Simulation summary

Task: estimate the r2SCAN+rVV10 with HSE06 band edges result for Fm-3m cesium hexachloroplumbate(IV) (111) on top of R-3m gallium germanium telluride (0001).
Answer: ΔE_v (Cs2PbCl6 relative to GaGeTe) -2.34 eV and ΔE_c (Cs2PbCl6 relative to GaGeTe) -0.72 eV

Q: What does r2SCAN+rVV10 with HSE06 band edges give for C2/c ZnSiO3(100) on Ibam SiS2(100)?
A: The ΔE_v (ZnSiO3 relative to SiS2) is 0.09 eV and the ΔE_c (ZnSiO3 relative to SiS2) is 1.76 eV.

Task: estimate the r2SCAN+rVV10 with HSE06 band edges result for Pnma neodymium scandate (001) on top of F-43m boron arsenide (110) (remark: 4f levels left out).
Answer: ΔE_v (NdScO3 relative to BAs) -3.85 eV and ΔE_c (NdScO3 relative to BAs) 0.52 eV

Q: What does HSE give for I-42d copper indium diselenide (103) on top of I-42d copper aluminum diselenide (103), coincidence cell 2 (remark: not checked against measurements)?
A: The ΔE_v (CuInSe2 relative to CuAlSe2) is 0.21 eV and the ΔE_c (CuInSe2 relative to CuAlSe2) is -1.36 eV.

Task: estimate the r2SCAN+rVV10 with HSE06 band edges result for I-42d zinc tin antimonide (110) on top of I-42d silver gallium telluride (110) (remark: not checked against measurements).
Answer: ΔE_v (ZnSnSb2 relative to AgGaTe2) 0.56 eV and ΔE_c (ZnSnSb2 relative to AgGaTe2) -0.14 eV

Task: estimate the r2SCAN+rVV10 with HSE06 band edges result for P42/mnm FeGa3(001) on Fm-3m ScN(100).
Answer: ΔE_v (FeGa3 relative to ScN) 0.52 eV and ΔE_c (FeGa3 relative to ScN) 0.51 eV

Task: estimate the r2SCAN+rVV10 with HSE06 band edges result for Fm-3m sodium chloride (110) on top of P63/mmc molybdenum ditelluride (0001).
Answer: ΔE_v (NaCl relative to MoTe2) -2.33 eV and ΔE_c (NaCl relative to MoTe2) 3.14 eV

Task: estimate the r2SCAN+rVV10 with HSE06 band edges result for C2/m Ga2O3(100) on Immm Na2PtO2(001).
Answer: ΔE_v (Ga2O3 relative to Na2PtO2) -2.67 eV and ΔE_c (Ga2O3 relative to Na2PtO2) -1.69 eV

Measurements on the interface of GaAs with Ga0.5Al0.5As find a valence band offset of 210 meV (in size, deduced from two-dimensional hole gas at modulation-doped heterojunction).
Q: What does r2SCAN+rVV10 with dielectric-dependent hybrid r2SCAN band edges give for P-4m2 AlGaAs2(001) [zincblende (100)] on top of F-43m gallium arsenide (100), coincidence cell 2 (remark: not checked against measurements)?
A: The ΔE_v (AlGaAs2 relative to GaAs) is -0.28 eV and the ΔE_c (AlGaAs2 relative to GaAs) is 0.23 eV.

Task: estimate the HSE result for I-42d copper indium diselenide (110) on top of I-42d cadmium germanium arsenide (110) (remark: not checked against measurements).
Answer: ΔE_v (CuInSe2 relative to CdGeAs2) -0.25 eV and ΔE_c (CuInSe2 relative to CdGeAs2) 0.04 eV

Task: estimate the r2SCAN+rVV10 with HSE06 band edges result for Pbcn rhodium(III) oxide (001) on top of Fm-3m zirconia(110).
Answer: ΔE_v (Rh2O3 relative to ZrO2) 0.58 eV and ΔE_c (Rh2O3 relative to ZrO2) -1.85 eV

Task: estimate the r2SCAN+rVV10 with HSE06 band edges result for F-43m TiPtGe(100) on top of I-42m copper cadmium germanium selenide (001).
Answer: ΔE_v (TiPtGe relative to Cu2CdGeSe4) 0.41 eV and ΔE_c (TiPtGe relative to Cu2CdGeSe4) 1.09 eV